Calculated properties

Nb2PtPd9 (P4/mmm), Au-on-Pd substitution (site 3 of 4), 1 of 18 replaced
functional: AM05
remark: doubtful: it includes the strain energy of another functional's geometry
substitution energy: 0.70 eV

Pb2Sn6Se7S (Cm)
functional: rev-vdW-DF2
hole mass (harmonic mean over directions): 0.127 m_e
energy of mixing from PbSn3S4 and PbSn3Se4 in the Pm structure: 2.890 meV/atom

Ga4NP2Sb(11-20) slab (P3m1), d_slab = 3.8 Å
functional: r2SCAN+D3(BJ)-ATM
electron affinity: 3.54 eV

SrPdAgAs2 (P4/nmm)
functional: r2SCAN
density of states within about 0.2 eV of the Fermi level: 0.270 states/eV per atom

Y3Fe8Ni (R-3m), neutral Fe vacancy (7-fold site), 36-atom simulation cell
functional: PBEsol
mean outward shift of the defect site's first shell of neighbours: 0.037 Å
largest shift of a host atom: 0.166 Å

WMoS2Te2 (Pm), nanosheet, layer count 3
functional: r2SCAN+rVV10
mean distance to the nearest neighbour: 2.507 Å
height between the outermost atoms: 17.63 Å
mean spacing of the layers: 6.883 Å

Sc4BiAsSe2 (P2/m), neutral Se vacancy (site 2 of 2), 32-atom cell, from the pure elements
functional: r2SCAN+SOC
remark: doubtful: it includes the strain energy of another functional's geometry
defect formation energy: 4.39 eV

Cu4Al3GaO8 (C2/m)
functional: PBEsol
mean electron mass: 0.60 electron masses

Li2In4Bi2SeS3 (C2)
functional: PET-OMAD-S (machine-learned potential)
shear modulus (Hill average): 11.62 GPa
Young's modulus (Hill average): 31.35 GPa
highest zone-centre vibration of the computed cell: 374.9 cm⁻¹
energy of mixing from LiIn2BiSe2 and LiIn2BiS2 in the I-4m2 structure: 0.318 meV/atom
Poisson's ratio (Hill average): 0.349
longitudinal speed of sound in a polycrystal: 3.051 km/s

MgZnS2(010) slab (Pmc21), d_slab = 13.5 Å
functional: PBEsol+D3
remark: doubtful: it includes the strain energy of another functional's geometry
surface energy: 0.81 J/m²

HfPt2S3Se3 (Cm), nanosheet, number of layers: 1
functional: r2SCAN+rVV10
remark: doubtful
ionization potential: 5.78 eV

MgCd2Zn2O5 (Cm), Fe-on-Zn substitution (site 2 of 2), 1 of 6 replaced
functional: WC
remark: doubtful: the moment doesn't fit the electron count, so bands are partly filled on this k-mesh
net spin moment of the cell: 4.815 μB
largest spin moment on one atom: 3.899 μB

InGa7Te4S4 (P3m1), Br substituting for Te (site 2 of 4), 1 in 12
functional: PET-OMAD-S+D3(BJ) (machine-learned potential)
substitution energy: -0.31 eV

CaPb4S5 (Immm)
functional: PBEsol
hole mass (harmonic mean over directions): 0.202 m_e
shear modulus (Hill average): 32.87 GPa
Young's modulus (Hill average): 83.47 GPa
Poisson's ratio (Hill average): 0.270
longitudinal speed of sound in a polycrystal: 3.917 km/s

Tl5F3Br2(010) slab (C2/m), d_slab = 8.6 Å
functional: LDA
calculated band gap: 2.72 eV

Cs2NH5(010) slab (Cm), d_slab = 8.8 Å
functional: sX-LDA
calculated smallest direct gap: 3.048 eV

Hf6GaP2 (P-62m), (10-10) surface, 12.3 Å film
functional: optB88-vdW
density of states within about 0.2 eV of the Fermi level: 0.821 states/eV per atom

Ni4Co8PdPt3 (P3m1)
functional: r2SCAN
density of states within about 0.4 eV of the Fermi level: 0.835 states/eV per atom
spin polarisation near the Fermi level: -67.51 %
largest spin moment on one atom: 1.945 μB

Zr2PtGe2(100) slab (P4/mbm), d_slab = 13.1 Å
functional: optB88-vdW
work function: 3.70 eV

plumbous oxide (PbO) (P63mc), nanosheet, layer count 4
functional: HISS
mean electron mass: 0.57 electron masses

CrRh (Cmmm)
functional: PBEsol
bulk modulus: 282 GPa

LaPd2GeSb(110) slab (P4/nmm), d_slab = 8.9 Å
functional: r2SCAN
density of states within about 0.2 eV of the Fermi level: 0.555 states/eV per atom

In3GaTeSe3 (Pmn21), neutral antisite Se on the Ga sublattice, 32-atom supercell, elemental reference states
functional: OFR2
remark: doubtful: it includes the strain energy of another functional's geometry
defect formation energy: 1.88 eV

SnSeTe (C2)
functional: GW (G0W0 from r2SCAN)
median energy of the optical transitions: 2.302 eV